Simulation summary

- NiBi₂ (Pa-3): PBEsol+DMFT largest screened d-shell local moment in the paramagnetic phase 0.039 μ_B, largest unscreened (instantaneous) d-shell local moment 0.970 μ_B
- NbFeCoGa (F-43m): PBEsol+DMFT largest screened d-shell local moment in the paramagnetic phase 0.593 μ_B, largest unscreened (instantaneous) d-shell local moment 1.778 μ_B, effective mass enhancement 1.881
- Fe₂Pt₃Ni₄ (C2/m): PBEsol+DMFT largest screened d-shell local moment in the paramagnetic phase 2.662 μ_B, largest unscreened (instantaneous) d-shell local moment 2.865 μ_B
- HfVF₆ (Fm-3m): PBEsol+DMFT largest screened d-shell local moment in the paramagnetic phase 2.955 μ_B, largest unscreened (instantaneous) d-shell local moment 2.983 μ_B
- Mn3Pt (Pm-3m), (311) surface, 4.3 Å film: PBEsol+DMFT largest screened d-shell local moment in the paramagnetic phase 3.721 μ_B, largest unscreened (instantaneous) d-shell local moment 3.847 μ_B
- HfNb₂AlC₂ (P6₃/mmc): PBEsol+DMFT largest screened d-shell local moment in the paramagnetic phase 0.095 μ_B, largest unscreened (instantaneous) d-shell local moment 1.687 μ_B
- NiAl2O4 (I41/amd), Be substituting for Ni, 1 in 4: PBEsol+DMFT largest screened d-shell local moment in the paramagnetic phase 1.948 μ_B, largest unscreened (instantaneous) d-shell local moment 1.964 μ_B
- edgarite (Nb3FeS6) (P6322): PBEsol+DMFT largest screened d-shell local moment in the paramagnetic phase 2.493 μ_B, largest unscreened (instantaneous) d-shell local moment 2.749 μ_B
- FeAl (Pm-3m), Pt substituting for Fe, 12.5% Pt: PBEsol+DMFT (remark: doubtful: the result may owe much to the strain of another method's geometry) largest screened d-shell local moment in the paramagnetic phase 0.812 μ_B, largest unscreened (instantaneous) d-shell local moment 1.830 μ_B
- Mn₂InTaO₆ (R3): PBEsol+DMFT largest screened d-shell local moment in the paramagnetic phase 4.835 μ_B, largest unscreened (instantaneous) d-shell local moment 4.852 μ_B
- FeNi6Ga (P4/mmm): PBEsol+DMFT largest screened d-shell local moment in the paramagnetic phase 2.479 μ_B, largest unscreened (instantaneous) d-shell local moment 2.726 μ_B
- Fe₂PtNi₂ (P4mm), point defect Al_Ni (site 1 of 4), 25% Al: PBEsol+DMFT largest screened d-shell local moment in the paramagnetic phase 2.431 μ_B, largest unscreened (instantaneous) d-shell local moment 2.703 μ_B
- RuAgO3 (Pmmm), neutral Ag vacancy, 30-atom cell: PBEsol+DMFT largest screened d-shell local moment in the paramagnetic phase 0.541 μ_B, largest unscreened (instantaneous) d-shell local moment 1.673 μ_B
- CrFCl2 (Immm), Br substituting for Cl, 1 in 16: PBEsol+DMFT largest screened d-shell local moment in the paramagnetic phase 3.023 μ_B, largest unscreened (instantaneous) d-shell local moment 3.166 μ_B
- Ba2LaTi3O9 (P2/m): PBEsol+DMFT largest screened d-shell local moment in the paramagnetic phase 0.174 μ_B, largest unscreened (instantaneous) d-shell local moment 1.241 μ_B
- Fe₂Pd₂Ni₅ (C2/m): PBEsol+DMFT largest screened d-shell local moment in the paramagnetic phase 2.673 μ_B, largest unscreened (instantaneous) d-shell local moment 2.852 μ_B
- VS₂ (R3m): PBEsol+DMFT largest screened d-shell local moment in the paramagnetic phase 0.459 μ_B, largest unscreened (instantaneous) d-shell local moment 1.803 μ_B, effective mass enhancement 1.483
- TiVCoAl (F-43m): PBEsol+DMFT largest screened d-shell local moment in the paramagnetic phase 2.543 μ_B, largest unscreened (instantaneous) d-shell local moment 2.910 μ_B
- Cu₂O₃ (Cmmm): PBEsol+DMFT largest screened d-shell local moment in the paramagnetic phase 0.358 μ_B, largest unscreened (instantaneous) d-shell local moment 1.027 μ_B
- Sr₃FeCu₂O₉ (P-3), neutral point defect V_Sr (site 2 of 2), 45-atom cell: PBEsol+DMFT largest screened d-shell local moment in the paramagnetic phase 2.850 μ_B, largest unscreened (instantaneous) d-shell local moment 3.138 μ_B
- RhPtGe (F-43m), neutral point defect Rh_Ge, 24-atom cell: PBEsol+DMFT largest screened d-shell local moment in the paramagnetic phase 0.210 μ_B, largest unscreened (instantaneous) d-shell local moment 1.290 μ_B
- Li5CuO4, (100) film, about 10 Å thick (on the ordered crystal's own axes), with K for the outermost Li: PBEsol+DMFT largest screened d-shell local moment in the paramagnetic phase 0.020 μ_B, largest unscreened (instantaneous) d-shell local moment 0.804 μ_B
- WMoSTe₃ (Pm): PBEsol+DMFT largest screened d-shell local moment in the paramagnetic phase 0.116 μ_B, largest unscreened (instantaneous) d-shell local moment 1.736 μ_B
- Hf₃Pd₂In₃ (P-62m): PBEsol+DMFT largest screened d-shell local moment in the paramagnetic phase 0.026 μ_B, largest unscreened (instantaneous) d-shell local moment 0.835 μ_B, effective mass enhancement 1.007